Simulation summary

cubic GaAs (space group No. 216), carbon on an arsenic site at an antiphase domain boundary lying on (110), slid along the fault plane from the ideal geometry, net charge -1, vs. the equivalent bulk site | HSE06 on r2SCAN geometries (VASP) (remark: not checked against measurements; the reference site may not be converged) | site energy (1.1 Å from the fault's middle, beside 1 As and 3 Ga) 0.097 eV | site energy (3.0 Å from the fault's middle, beside 4 Ga) -0.077 eV
cubic Si (space group No. 227), Al_Si at the (111) CTB, charge state 0, carrier included as in heavily doped material, relative to the bulk site | PBEsol on rescaled r2SCAN geometries (VASP) (remark: not checked against measurements) | site energy (1.2 Å from the fault's middle, in hexagonal stacking) -0.058 eV | site energy (2.0 Å from the fault's middle, in cubic stacking) -0.051 eV